DFT results

compound; space group; case; functional; result
monoclinic VZr5N6; C2/m; -; r²SCAN; "DOS within ~0.4 eV of E_F 0.286 states/eV per atom; spin polarization near E_F 3.04 %; maximum local spin moment 1.998 μ_B"
monoclinic GeSi5C5Sn; Pm; +1% isotropic strain within the (001) plane; PBE+D3(BJ); "DOS within ~0.4 eV of E_F 0.102 states/eV per atom; strain energy per atom 2.485 meV atom⁻¹; half-trace of the in-plane stress tensor (compression negative) 3.346 GPa"
trigonal Sc3B5N8; P3m1; -; DFT-LDA; DOS within ~0.4 eV of E_F 0.298 states/eV per atom
orthorhombic CuInO; Aem2; -3% axial strain in the [100] direction; revPBE; "DOS within ~0.4 eV of E_F 0.187 states/eV per atom; strain energy per atom 0.427 meV atom⁻¹; uniaxial stress (tension positive) -0.250 GPa"